1. otherwise H-terminated Si(001)-(2×1) with rebonded SB steps, reaction Ge2H6(g) → Ge2H5* + H* (dissociative adsorption) at two neighbouring rebonded atoms at a step's foot (bare Si and bare Si), 4.73 nm² supercell: HSE06-D3(BJ)//r²SCAN+rVV10 (remark: r2SCAN+rVV10 missed its lab check on barriers; the saddle may be that of another motion) activation barrier (from the adsorbed state) 0.08 eV, transition-state energy (relative to the separated reactants) -0.54 eV, reverse barrier 2.45 eV, overall barrier (largest rise from any state to a later one) 0.08 eV
2. methylated amorphous SiO2 (a model of SiOCH), with 2.8 Si-CH3 and 1.4 OH per nm², carrying the product of O-H* + Ru(dmbd)(CO)3 → O-Ru(CO)3(dmbd·H)*, reaction Ru(CO)3(dmbd·H)* + H2 → RuH(CO)3(dmbd·H)* + H* (with that H on an atom that held the fragment), surface cell area 1.45 nm²: ωB97M-V//r²SCAN+rVV10 (remark: not checked against measurements; one patch of a glass that a learned potential made; the slab may have a lower form) activation barrier (from the adsorbed state) 1.32 eV, transition-state energy (relative to the separated reactants) 1.25 eV, reaction energy (from the separated reactants to the adsorbed products) 0.35 eV